the reaction IrCp(CO)2* → Ir(CO)2* + (Cp)* on Ir(111) by harmonic transition-state theory on RPBE//rev-vdW-DF2 (remark: an adsorbate's ring lies on the surface, and has nearly left its metal) => log₁₀ of the forward rate constant k$_f$ (s⁻¹) at 200 °C 8.7, log₁₀ of the forward rate constant k$_f$ (s⁻¹) at 300 °C 9.5, log₁₀ of the forward rate constant k$_f$ (s⁻¹) at 400 °C 10.0
MnCl$_2$(10$\bar{1}$4) surface, reaction Mn(CH3COO)* + Cl* → Mn vacancy + MnCl(CH3COO)(g) at a top Mn atom (originally bonded to 5 Cl), 1.58 nm^2 surface supercell by RPBE//r2SCAN+rVV10 (remark: not checked against measurements) => energy required for desorption of the etch product 0.79 eV
V_O at the 180° (010) domain wall in orthorhombic Pca2_1 HfO$_2$, with the tetragonal pattern reversed and the polar layers in register, which is locally Pbca, at +1% biaxial strain across the polar axis, charge +2, defect at (0.25, 0.75, 0.25) of the non-polar parent's cell, 3-fold O site, one defect per 53 Å² of wall, wall moving with oxygen crossing the cation plane by HSE06 on r2SCAN+rVV10 geometries (remark: not checked against measurements; uncorrected for its images' field, which can attract the wall) => E$_b$ (wall step through the defect, easier direction) 1.075 eV, harder-direction activation barrier for a domain-wall step across the defect 1.133 eV, ΔE$_{barrier}$ for the DW to pass the defect, overall, easier direction 1.301 eV, overall migration barrier of the domain wall past the defect in the harder direction 1.301 eV
bixbyite dysprosium oxide, Cu dopant on a Dy site, lattice site of multiplicity 8 and Wyckoff letter a, bonded to 6 O, bond lengths averaging 2.28 Å by DD-RSH-CAM (remark: less sure for a partly filled d or f shell; the carriers may be the host's own; a charge may not be stable; the host's gap may be too wide; this method missed its lab check) => double donor level (+/2+) above E$_v$ 1.37 eV, double donor level (+/2+) below E$_c$ 5.35 eV